Q: What does the study of adsorption in HSE06+D4 (starting from r2SCAN's structures) give for a (010)-oriented La₂SiP surface [Cmcm]?
A: The adsorption energy ΔE_O calculated with HSE06+D4 is -1.66 eV, the adsorption energy ΔE_S calculated with HSE06+D4 is -2.85 eV and the ΔE_O* − ΔE_S* at the HSE06-D4 level is 1.195 eV.

Q: What does r2SCAN+rVV10 give for Al₂BiSb [I-42d]?
A: The density is 5.24 g/cm^3 and the atomization energy per atom is 3.31 eV atom⁻¹.

Task: estimate the r²SCAN result for a (001)-oriented NaCo₃O₆ surface [C2/m] (slab: large).
Answer: DFT-r2SCAN OOH adsorption energy 4.03 eV

Task: estimate the G0W0@r2SCAN (with r2SCAN's spin-orbit coupling added) result for Ga₂Se₅ [C2/m].
Answer: computed lowest direct energy gap at the G0W0 level including spin–orbit interaction 2.18 eV and computed G₀W₀+SOC gap difference E_g(direct) − E_g(fundamental) 0.38 eV

Task: estimate the r²SCAN result for Be₂Sn₂SbP₃ [C2].
Answer: net magnetization 0.00 Bohr magnetons per atom

Task: estimate the r²SCAN result for Nb7Re [I4/mmm].
Answer: density 9.94 g/cm^3, decomposition energy ΔE_d (compound minus competing phases) 7 meV atom⁻¹, atomization energy per atom 6.69 eV atom⁻¹ and electronic DOS g(E_F) 1.04 per eV per atom

Q: What does r²SCAN give for CuAuS [Cmcm]?
A: The volume per atom is 20.6 Å3/atom.

Task: estimate the r2SCANh result for In2AlN3 [Cmc21].
Answer: computed lowest direct bandgap 2.02 eV, density 6.13 g/cm^3 and decomposition energy ΔE_d (compound minus competing phases) 11 meV atom⁻¹